Crystal; Space group; Case; Method; Remark; Result
monoclinic HfO2; #14; nearest-neighbor W_Hf–O_i pair, charge +1, spin 1/2, about C1 symmetry, nucleus: O with 2 O at 2.03 to 2.25 Å and 3 Hf at 2.11 to 2.36 Å, part of the defect and with the most spin; r2SCAN on HSE06 geometries; this charge is never the stable one; "nuclear quadrupole coupling constant of ¹⁷O -7.84 MHz; net spin within the atom's Voronoi cell 0.558 electrons"
m-ZrO2; -; nearest-neighbor Al_Zr–H_i pair, charge -1, spin 1/2, about C1 symmetry, nucleus: O with 4 Zr at 2.16 to 2.28 Å, 2.18 Å from the atom with the most spin; PBEsol on HSE06 geometries; "this charge is never the stable one; the sign means little, as η is near 1"; nuclear quadrupole coupling constant of ¹⁷O 0.40 MHz
α-Al2O3; -; nearest-neighbor La_Al–Va_O pair, charge -1, spin 1/2, about C1 symmetry, nucleus: O with 4 Al at 1.85 to 2.08 Å, 2.95 Å from the atom with the most spin; r2SCAN on HSE06 geometries; -; "nuclear quadrupole coupling constant of ¹⁷O 1.90 MHz; net spin within the atom's Voronoi cell 0.035 electrons"
HfSiO4; #141; nearest-neighbor Si_Hf–H_i pair, charge 0, spin 1/2, about C1 symmetry, nucleus: O with 1 Si at 1.61 Å and 1 Hf at 2.05 Å, 2.47 Å from the atom with the most spin; r2SCAN on HSE06 geometries; this charge is never the stable one; "nuclear quadrupole coupling constant of ¹⁷O -3.04 MHz; net spin within the atom's Voronoi cell 0.041 electrons"